Computed values

We ran r2SCAN+D3(BJ)-ATM on GeAsSe (C2/m) and found that its reciprocal of the direction-averaged inverse hole effective mass is 0.424 m_e.

We ran optB88-vdW on a 2D form of hafnium disulfide (R-3m) (1 layer) and found that its reciprocal of the direction-averaged inverse hole effective mass is 0.256 m_e.

We ran r²SCAN on ordered SrS0.25Te0.625Se0.125 (Immm) and found that its reciprocal of the direction-averaged inverse hole effective mass is 0.432 m_e and its E_mix (ref. Sr4SSe3 and Sr4STe3, both Cmmm) is 22.32 meV/atom.

We ran rVV10 on NbCoTe2 (P3m1) and found that its reciprocal of the direction-averaged inverse hole effective mass is 2.350 m_e, its G_Hill is 21.79 GPa, its VRH-averaged elastic modulus E is 56.87 GPa, its elastic constant C11 is 138.6 GPa and its elastic constant C12 is 60.59 GPa.